Simulation summary

PBEsol run on ordered Hf0.5Zr0.5O2 (P-4m2, #115), ε_biax = +4.5% in the (001) plane finished: a-axis lattice constant = 3.730 Å, lattice constant c = 5.080 Å, calculated density = 7.841 g/cc, mean NN distance = 2.108 Å, min. Hf–1NN distance = 2.104 Å, longest Hf bond length in the first coordination shell = 2.104 Å